| crystal | symmetry | system | functional | remark | surface formation energy [J m⁻²] | lab value |
|---|---|---|---|---|---|---|
| SrCo2As2(101) surface | I4/mmm | 7.4 Å thick | MACE-MPA-0 (machine-learned potential) | - | 0.9 | - |
| W2MoSi6(001) surface | C222 | 19.9 Å thick | PET-MAD-S 1.6 (machine-learned potential) | - | 1.9 | - |
| ordered In0.25Ga0.75P(11-20) surface | P3m1 | 7.9 Å thick | SevenNet-0 (machine-learned potential) | - | 0.6 | - |
| FeMo2(11-20) surface | P-3m1 | 10.9 Å thick | DFT-PBEsol | - | 2.8 | - |
| TiNbN2(11-20) surface | P-6m2 | 7.3 Å thick | DFT-PBE | - | 2.5 | - |
| AuCuIn4(100) surface | I422 | 10.2 Å thick | DFT-PBEsol | - | 0.7 | - |
| MgGeN2 | P3m1 | (11-20) surface, 9.6 Å film | RPBE | doubtful: it includes the strain energy of another functional's geometry | 1.0 | - |
| TaSTe(001) surface | F-43m | 5.3 Å thick | PET-OMAD-S (machine-learned potential) | - | 0.5 | - |
| PdSeS(100) surface | Pca21 | 5.8 Å thick | DFT-PBEsol | - | 0.4 | - |
| ordered Cd0.5Zn0.5Te(11-20) surface | P3m1 | 6.6 Å thick | DFT-PBE | - | 0.2 | - |
| ZnSO4 | I-4 | (100) surface, 5.0 Å film | DFT-PBE | - | 0.3 | - |
| ordered PbS0.8Se0.2(11-20) surface | R-3m | 8.4 Å thick | MACE-MPA-0 (machine-learned potential) | - | 0.2 | - |
| B1 SrSe(110) surface | - | 6.6 Å thick | DFT-r2SCAN | - | 0.9 | - |
| Ti4VCN4 | Immm | (001) surface, 7.4 Å film | DFT-r2SCAN | doubtful: it includes the strain energy of another functional's geometry | 3.1 | - |
| TiSi(110) surface | Fm-3m | 7.2 Å thick | DFT-PBE | - | 1.9 | - |
| face-centered cubic Al(001) surface | - | 6.0 Å thick | DFT (LDA) | - | 1.1 | Al (Fm-3m): mean surface energy = 0.98 J/m² |